the loss of one Cl atom from adsorbed MoOCl₄ to the Mo(321) surface, leaving MoOCl₃* and Cl* was studied in harmonic transition-state theory on optB88-vdW//rev-vdW-DF2 (remark: the same calculation in rev-vdW-DF2 missed its lab check on barriers; it probably has a faster way to split; further bonds break past the saddle), where its log10 of the forward rate constant in s⁻¹ (200 °C) equals 12.0, its log10 of the forward rate constant in s⁻¹ (300 °C) equals 12.1, its log10 of the forward rate constant in s⁻¹ (400 °C) equals 12.2, its log10 of the backward rate constant in s⁻¹ (300 °C, per site at unit coverages) equals -2.5 and its log10 of the reaction probability per collision from the gas (300 °C) equals 0.0.
the reaction Ru(cymene)* + O* → Ru(cyclo[C(C(CH3)2)CHCHC(CH3)CHCH])* + OH* on Ru(10-11) (cymene: p-cymene) was studied in harmonic transition-state theory on rev-vdW-DF2 (remark: this method missed its lab check on barriers; the barrier may be too low, as DFT didn't follow the whole path), where its log10 of the forward rate constant in s⁻¹ (200 °C, per site at unit coverages) equals -1.2, its log10 of the forward rate constant in s⁻¹ (300 °C, per site at unit coverages) equals 1.3, its log10 of the forward rate constant in s⁻¹ (400 °C, per site at unit coverages) equals 3.1 and its log10 of the backward rate constant in s⁻¹ (300 °C, per site at unit coverages) equals 0.2.